formula & space group & system & functional & remark & energy of substitution [eV] \\
\hline
Co$_{3}$PtAl$_{4}$ & P4/mmm & Si$_{\mathrm{Al}}$, substituted fraction x = 1/16 & SevenNet-0 (machine-learned potential) & doubtful: it relaxed to a cell whose proportions differ from the given one's by over 8% & 0.26 \\